Computed values

crystal & symmetry & case & theory & result \\
\hline
AgAuAl2O4 (silver gold aluminum oxide) & P-6m2, no. 187 & holes & HSE06+SOC & Seebeck coefficient α for a doping density of 1e+18/cm³ at 900 K 742 μV/K; Seebeck coefficient α for a doping density of 1e+19/cm³ at 900 K 547 μV/K; Seebeck coefficient α for a doping density of 1e+20/cm³ at 900 K 349 μV/K; Seebeck coefficient α for a doping density of 1e+21/cm³ at 900 K 161 μV/K \\
Cs(NH3)NH2 & Pnma & electrons & HSE06+SOC & Seebeck coefficient α for a doping density of 1e+18/cm³ at 900 K -525 μV/K; Seebeck coefficient α for a doping density of 1e+19/cm³ at 900 K -329 μV/K; Seebeck coefficient α for a doping density of 1e+20/cm³ at 900 K -149 μV/K \\